Computed values

Task: estimate the DFT (r2SCAN) result for Pd5AuCu4 (No. 38) (remark: doubtful: the cell and its end members may not have kept one structure).
Answer: energy of mixing from Au3Cu2 and Pd3Cu2 in the I4/mmm structure -31.41 meV/atom